RaBiO2Br in Cmcm by r2SCAN+rVV10 -> mass per unit volume 7.57 g/cm^3, formation energy with respect to competing phases -98 meV per atom, cohesive energy per atom 4.41 eV atom⁻¹
Ba2Ir3O8 in No. 12 by r2SCAN -> incompressibility 121 GPa
marcasite RuP2 by HSE06 -> calculated minimum direct energy gap 1.80 eV, mass per unit volume 6.32 g/cm^3, formation energy with respect to competing phases -86 meV per atom; vs expt.: density 6.261 g/cm³ (x-ray)
K3Mg2Cl7 in I4/mmm by r2SCAN -> calculated VBM–CBM gap 5.56 eV
Li4P2O7 in No. 2, gap: G0W0, wavelength: 150, thickness: 500 by r2SCAN with independent particles and G0W0's gap -> polarization-dependent absorption edge shift 0.33 eV, linear absorption coefficient at a wavelength of 150 nm 0.00 per μm, photovoltaic efficiency limit for an absorber thickness of 500 nm 0.0 %, IPA optical dielectric constant 2.17, constringence 113.9
Er6MnBi2 in P-62m by r2SCAN -> mass per unit volume 9.82 g/cm^3, DOS(EF) 0.38 per eV per atom
L10 CoPt in No. 123 by the RPA on formation and cohesion (on r2SCAN's orbitals) -> RPA atomization energy per atom 5.02 eV atom⁻¹
pyrophanite (MnTiO3) in R-3 by PBEsol, on the structure from HSE06, of the electrons alone, at long wavelengths -> PBEsol refractive index 2.785, Δn (PBEsol) 0.142; vs expt.: refractive index 2.481 (pyrophanite, single crystal, at 589 nm, in the basal plane, natural mineral), size of the birefringence 0.27 (pyrophanite, at 589 nm)
Hf4IrAg in No. 123 by the RPA on the bulk modulus (on r2SCAN's orbitals) -> bulk modulus in the random-phase approximation 146 GPa
Li2FeTiO4 in No. 8 by HSE06 -> total magnetic moment per atom 0.00 Bohr magnetons per atom
LaPtSb in No. 216 by r2SCAN -> formation energy from the elements -1.30 eV atom⁻¹
TiVO3 in R3c by r2SCAN -> formation energy from the elements -2.98 eV atom⁻¹
SnVO4 in No. 65, start: r²SCAN by spin-polarised G₀W₀@r2SCAN (with r2SCAN+U's spin-orbit coupling added) -> spin–orbit-corrected G₀W₀(r²SCAN) bandgap 1.43 eV, CBM spin splitting (G0W0+SOC, r²SCAN starting point) 0.70 eV, onset of unoccupied d states measured from the conduction band bottom (G0W0+SOC, r2SCAN starting point) 0.00 eV
Y2MnAl3 in No. 166 by PBEsol -> total magnetic moment per atom 0.48 Bohr magnetons per atom
Na2AuBi2 in C2/m by HSEsol -> atomic volume 27.7 Å^3/atom
AgMgGaTe3 in Cc by r2SCAN -> shear modulus μ 15 GPa, modulus of elasticity 41 GPa